Q: What does PET-MAD-S 1.6+D3(BJ) (machine-learned potential) give for LiYI2Br2 (P2/m)?
A: The energy of mixing from LiYI4 and LiYBr4 in the P2/m structure is 2.467 meV/atom.